r²SCAN with HSE06 band edges gives a VB2/diamond(100) stack (remark: this method failed its lab check) an electron barrier of 4.35 eV and a hole barrier of 0.95 eV.
DFT (r2SCAN) predicts that an Ag/Cd2SeTe(001) stack has an interface energy of 0.57 J/m².
DFT (r2SCAN) gives a ZrN/4H-SiC(0001) stack an interface energy of 1.11 J/m².
DFT (r2SCAN) gives La on BP(110) an interface energy of -2.22 J/m².
r²SCAN+rVV10 gives Pd(111) on SrVO3(110) (cubic perovskite structure) a work of separation of 1.31 J/m², a work of adhesion (at most twice the metal's surface energy) of 1.31 J/m², a contact angle of 108 degrees and a spacing of 1.81 Å.
DFT (r2SCAN) predicts that MoS2 monolayer with an a-Si0.7Ti0.3O2 overlayer (remark: a learned potential made the glass; this method failed its lab check) has an insulator density of 2.359 g/cm³ and an insulator's optical permittivity of 2.533.
DFT (r2SCAN) predicts that interfacial germanium impurity on silicon lattice sites, Ti5Si3(10-11) on Si(001) (0.56×10¹⁴/cm²) (remark: the contact is strongly strained; an idealized interface; this method failed its lab check) has a segregation energy (from the interior of Si) of -0.03 eV and a segregation energy (from the interior of Ti5Si3) of -0.17 eV.
r²SCAN+rVV10 gives hexagonal TlInS2(0001)/monoclinic Lu2Si2O7(110) a work of separation of 0.27 J/m², a shortest distance across of 2.91 Å and an interface dipole of -0.27 eV.
r²SCAN+rVV10 gives tetragonal MgSiAs2(101)/tetragonal CdGeAs2(101), fit 2 a work of separation of 1.63 J/m², a shortest distance across of 2.36 Å and an interface dipole of -0.24 eV.
r²SCAN+rVV10 predicts that hexagonal C(0001)/hexagonal Zr(0001) has a work of separation of 1.76 J/m², a shortest distance across of 2.36 Å and a contact potential of -0.11 eV.
DFT (r2SCAN) predicts that a HfSi/Si(111) stack, with interfacial H has an interface energy of 1.06 J/m².
DFT (r2SCAN) predicts that a NiSi/CdSe(000-1) stack has an interface energy of 1.36 J/m².
r²SCAN with HSE06 band edges predicts that a TaIr/ZnO(0001) stack (remark: this method failed its lab check) has an electron barrier of 0.27 eV and a hole barrier of 2.23 eV.
r²SCAN+rVV10 gives hexagonal LiPd(10-10)/cubic TaRuSb(110) a shortest distance across of 2.51 Å and an interface dipole of 0.15 eV.
r²SCAN+rVV10 gives P63/mmc Lu(10-10) on R-3c IrF3(01-12) a shortest distance across of 2.02 Å and an interface dipole of -3.86 eV.
r²SCAN with HSE06 band edges gives a film of LuPt on a-ZrO2 (remark: a learned potential made the glass; doubtful) a hole barrier of 4.287 eV.
r²SCAN+rVV10 predicts that Sb(0001)/4H-type SiC(11−20) (remark: this method failed its lab check) has a work of separation of 0.84 J/m² and a contact angle of 0 degrees.
r²SCAN+rVV10 with HSE06 band edges gives W(110) on ZrO2(111) (baddeleyite structure) an electron barrier of 1.34 eV.
r²SCAN+rVV10 gives orthorhombic CaAg(001)/cubic Ir2P(110) a work of separation of 2.93 J/m², a shortest distance across of 2.83 Å and a contact potential of -1.90 eV.
r²SCAN+rVV10 with HSE06 band edges predicts that a cubic Li3NbO4(100)/orthorhombic KAuO2(010) heterostructure has a valence offset (film less substrate) of -2.87 eV and a conduction offset (film less substrate) of -0.28 eV.
r²SCAN+rVV10 gives Cu(001) on B-ended ZrB2(0001) (aluminium diboride structure) a work of separation of 4.22 J/m², a work of adhesion (at most twice the metal's surface energy) of 4.04 J/m², a contact angle of 0 degrees and a spacing of 1.78 Å.
r²SCAN+rVV10 with HSE06 band edges predicts that WS2 monolayer in contact with NiAl(110) (remark: this method failed a lab check: a barrier's change between two contacts, against spectra) has an electron barrier of 0.707 eV and a hole barrier of 1.36 eV.
r²SCAN with HSE06 band edges predicts that a film of crystalline W3AlC4 on a-HfSiO4, with 2 O/nm² at the interface (remark: a learned potential made the glass; doubtful) has a hole barrier of 3.861 eV.
hybrid DFT (HSE06) predicts that P on the shared Ge/Si sublattice at the interface of CoSi2(001) with Si0.5Ge0.5(001) (1.62×10¹⁴/cm²) (remark: an idealized interface; the same calculation in r2SCAN failed its lab check) has an electron barrier of 0.28 eV and a hole barrier of 0.65 eV.